boron nitride (BN) [F-43m, No. 216], V_N–P_N, most stable configuration on the diffusion path
functional: r2SCAN
remark: not checked against measurements
relaxation volume (charge +1, Fermi level at the valence band top): 9.4 Å³
relaxation volume (charge +1, Fermi level at the conduction band bottom): 10.0 Å³

N on O's site in amorphous In-Ga-Zn oxide (In:Ga:Zn = 3:2:1), at an O site originally bonded to Ga at 1.88 Å, Zn at 1.98 Å, In at 2.36 Å, In at 2.58 Å, Fermi level at the conduction band minimum, against ½N2 and ½O2
functional: HISS
remark: a learned potential made the glass; not checked against measurements, and a related check on crystals missed; one site in one model
formation energy (charge +1): 5.84 eV
formation energy (charge -1): 3.04 eV

the gas-phase ion-pair formation e⁻ + SiMe3(NEtMe) → SiMe2(NEtMe)⁺ + CH3⁻ + e⁻
functional: PBE0-D3(BJ)//ωB97X-D3(BJ)
remark: not checked against measurements
thermochemical threshold energy at 0 K: 9.19 eV

aqueous oxidation of the Si-H bond of Si(OSiH3)3-H (a cluster model of silicon's native oxide) by peracetic acid with HF, 3 extra explicit H2O, preassociated etchant at 1 mol/L, multistep oxidation
functional: ωB97M-V/SMD//B3LYP-D4
remark: this method missed its lab check
gas-phase electronic part of the Gibbs energy barrier at 25 °C: 49.3 kJ/mol
continuum solvation part of the Gibbs energy barrier at 25 °C: -1.7 kJ/mol
zero-point part of the Gibbs energy barrier at 25 °C: 3.4 kJ/mol
thermal enthalpy part of the Gibbs energy barrier at 25 °C: -4.6 kJ/mol
entropic (-TΔS) part of the Gibbs energy barrier at 25 °C: 68.5 kJ/mol

reaction in which peracetic acid oxidizes the Ge–Si bond of the SiGe model cluster Ge(OH)3–SiH3 in water, etchant conc. 1 M, 3 added explicit waters, alternate to the lowest path located, single-step oxidation mechanism
functional: r2SCAN-D4/SMD//B3LYP-D4
remark: this method missed its lab check; ωB97M-V's barriers for Ge and SiGe are far above those from measured etch rates
Gibbs energy barrier at 25 °C (largest rise from the reactants or any minimum reached first): 70.5 kJ/mol

α-Ga2O3 [R-3c], Y on Ga's site
functional: r2SCAN with HSE06 band edges + a polaron self-interaction correction
remark: less sure for a partly filled d or f shell; the host's gap may be too narrow
transition level above valence band (+1/0): 0.83 eV
transition level below conduction band (+1/0): 3.81 eV

copper (Cu) [Fm-3m, No. 225], freestanding 3.1 nm (111) film, slab of 15 atomic layers, ordered F adlayer (9 atoms/nm²) on the top surface, 300 K, transport along [10-1], projected onto atomic spheres
functional: r2SCAN
share of the ballistic conductance (layer 12 from the top): 6.8 %
share of the ballistic conductance (layer 13 from the top): 6.8 %
share of the ballistic conductance (layer 14 from the top): 6.6 %
share of the ballistic conductance (layer 15 from the top): 6.8 %

hydrogen interstitial in melt-quenched amorphous InGaZnO4 (3 K/ps), averaged over the O sites of 1 In + 3 Zn type
functional: r2SCAN
remark: a learned potential made the glass; not checked against measurements
energy relative to the average O site (charge +1): -0.23 eV

gaseous IrOI2⁺, cation of: diiodooxoiridium
functional: ωB97M-V//ωB97X-D3(BJ)
remark: a ground state's spin is unsure
ground-state spin multiplicity: 1

tetragonal (P42/nmc) ZrO2 with La on 6.25% of the cation sites and Ta on 6.25% of the cation sites, clamped to the polar phase's (001) plane at -2% biaxial strain, in its own lowest orientation, one quasi-random Zr28La2Ta2O64 cell
functional: r2SCAN+rVV10
mean Bader charge of La: 2.15 e
mean Bader charge of Zr: 2.69 e
mean Bader charge of Ta: 2.99 e
mean Bader charge of O: -1.34 e

gas-phase reaction NbF5(OH2) → NbF5 + H2O
functional: a collision-limit estimate on PBE0-D3(BJ)
remark: not checked against measurements
log10 of an upper bound on the high-pressure rate constant in s⁻¹ (200 °C): 8.7
log10 of an upper bound on the high-pressure rate constant in s⁻¹ (300 °C): 10.0
log10 of an upper bound on the high-pressure rate constant in s⁻¹ (400 °C): 10.9

gas-phase reaction Hf(NMe2)3(NEt2) → Hf(NHEt)(NMe2)3 + C2H4
functional: transition-state theory on PBE0-D3(BJ)
remark: not checked against measurements
log10 of the high-pressure rate constant in s⁻¹ (200 °C): -16.6
log10 of the high-pressure rate constant in s⁻¹ (300 °C): -11.4
log10 of the high-pressure rate constant in s⁻¹ (400 °C): -7.7

the reactant complex of the gas-phase abstraction HfCl4 + CH3 → HfCl3 + CH3Cl, doublet
functional: PW6B95-D3(BJ)//ωB97X-D3(BJ)
remark: not checked against measurements; strong spin-orbit coupling is left out
enthalpy at 298 K relative to the separated reactants: -19.8 kJ/mol

monoclinic HfO2(001) on amorphous SiO2, Hf atom (bonded to 6 O at 2.02 to 2.22 Å; 2.4 Å from the defect's centre; 1.5 Å into the monoclinic HfO2 from the interface) at an O vacancy (charge -1; spin moment 1 μB; 0.2 Å into the monoclinic HfO2 from the interface) in a stack
functional: PBEsol ΔSCF on HSE06 geometries
remark: atoms' shifts narrowly missed their lab check; one small model of the interface; the mean of any spin-split line; the frozen core made Hf's shifts 21% too large in test molecules
core-level Hf 4f binding-energy shift (relative to the same atom without the defect): -1.19 eV

gas-phase reaction HfCl3(O2CH) → HfHCl3 + CO2
functional: ωB97M-V//PBE0-D3(BJ)
remark: not checked against measurements
reaction enthalpy at 298 K: 176.7 kJ/mol
Gibbs energy of reaction at 298 K and 1 bar: 134 kJ/mol
Gibbs energy of reaction at 500 K and 1 bar: 104 kJ/mol
Gibbs energy of reaction at 700 K and 1 bar: 74 kJ/mol

3C-carborundum [F-43m, No. 216], Se_C defect, charge state +2, free-carrier scattering neglected
functional: PBEsol (partly with r2SCAN force constants) + T-matrix and Boltzmann transport
remark: the same calculation in r2SCAN missed its lab check on dopants that give free carriers; the defect's scattering is probably a little low; may not be converged in the phonon mesh
threshold defect concentration (lowering the lattice thermal conductivity at 300 K by 10%): 2.1e+18 cm⁻³
threshold defect concentration (lowering the lattice thermal conductivity at 300 K by 50%): 5.1e+19 cm⁻³

gas-phase ligand-exchange TS for TaF5 + BCl3 → TaClF4 + BCl2F, step 2 of the 2-step singlet mechanism
functional: ωB97X-D3(BJ)
B-F distance (bond that the reaction forms): 1.45 Å
B-F Mayer bond order (bond that the reaction forms): 0.80

the reaction Ni(tmeda)(CH3)Cl* + H* → Ni(tmeda)Cl* + CH4* on Al/Ni-terminated NiAl(110), tmeda: tetramethylethylenediamine
functional: rev-vdW-DF2
Ni-C distance in the transition state (breaking bond): 2.09 Å
C-H distance in the transition state (forming bond): 1.58 Å
magnitude of the transition state's imaginary frequency (rigid slab): 903 cm-1
net Bader charge on the adsorbate in the transition state: -0.98 e
zero-point correction to the forward barrier: 0.02 eV

initially bare α-quartz SiO2(0001), closed by siloxane bridges, after replacing 1.4 O per nm² by 2 Cl each, reaction O(surface) + Cl2(g) → 2 Cl(surface) + 1/2 O2(g), 1.44 nm² cell
functional: RPBE//r2SCAN+rVV10
remark: not checked against measurements; a rebuilt layer, which a real surface needn't reach
mean reaction energy (from zero up to this coverage): 0.86 eV

isolated neutral Cl–Sn atom pair, lowest state found, E(AB) − E(A) − E(B)
functional: scalar-relativistic ωB97M-V
remark: not checked against measurements
interaction energy (0.6 Å apart): 913.5 eV
interaction energy (0.7 Å apart): 543.4 eV
interaction energy (0.8 Å apart): 329.0 eV
interaction energy (0.9 Å apart): 207.8 eV
interaction energy (1 Å apart): 136.3 eV
interaction energy (1.1 Å apart): 91.39 eV

intermetallic La5Ru2 [C2/c, No. 15], relaxed using the r2SCAN functional, b the shortest axis and a the longest
functional: HSE06
mean Fermi velocity: 2.60 ×10⁵ m/s

amorphous mixed oxide of indium, gallium and zinc in the atomic proportions 2:1:3, O atom (bonded to 1 In and 2 Zn; to 2 In and 2 Zn without the defect; 3.15 Å from the defect) at an O vacancy (charge 0; the missing O was bonded to 1 In, 1 Ga and 2 Zn; nearest metals Zn at 1.7 Å, In at 1.7 Å, Ga at 2.0 Å, Zn at 2.4 Å and Zn at 3.5 Å)
functional: LAK on r2SCAN geometries
remark: such values missed their lab check; a learned potential made the glass; it may ionize in a larger cell; includes a lasting rearrangement of the glass
quadrupole coupling C_Q of ¹⁷O: 3.72 MHz

reactant complex of the gas-phase ligand exchange Ta((CH3)3CN)(N(CH3)2)3 + AlH3 → TaH((CH3)3CN)(N(CH3)2)2 + AlH2(N(CH3)2), S = 0
functional: ωB97M-V//ωB97X-D3(BJ)
remark: not checked against measurements
enthalpy at 298 K relative to the separated reactants: -169.2 kJ/mol

monoclinic hafnium dioxide [P2_1/c, No. 14], Nb_Hf defect, spin magnetic moments of 0 and 1 μB in charge states +1 and 0, respectively
functional: HSE06
remark: such values missed their lab check
emission width at 0 K (electron capture at charge +1): 0.57 eV